[RPBE on rescaled r2SCAN geometries] Cu in Fm-3m, Al-N pair (Al on Cu's site and interstitial N), 108-site supercell (remark: not checked against measurements): maximum binding energy among the configurations examined (attraction positive) = 0.407 eV